InGaAs2 (P-4m2), on the lattice of InGaSb2 | r²SCAN | bulk modulus B 17 GPa
Sn2In3Pd4 (No. 12) | GGA-PBEsol | volume per atom 19.5 Å^3/atom